According to GW (G0W0@r2SCAN), ZnTiF6 (Fm-3m) (at 16 GPa) has a calculated lowest direct band-gap energy E_dir of 8.457 eV.
Experimentally, TiS3 (P21/m) has a band gap of 1.3 eV. According to HSE06+D3(BJ), titanium trisulfide (Cmcm, orthorhombic) has a calculated lowest direct band-gap energy E_dir of 1.020 eV.